Calculated properties

[HSEsol] KAg2NbS4 (Ama2): total magnetic moment per atom = 0.00 Bohr magnetons per atom
[r²SCAN] LiRh2OsO6 (Pmn21): total magnetic moment per atom = 0.10 Bohr magnetons per atom
[r²SCAN] KPaF6 (potassium hexafluoroprotactinate(V)) (R3): total magnetic moment per atom = 0.00 Bohr magnetons per atom
[r2SCAN+rVV10] NbVO3F3 (C2) (remark: the magnetic order is undecided): total magnetic moment per atom = 0.12 Bohr magnetons per atom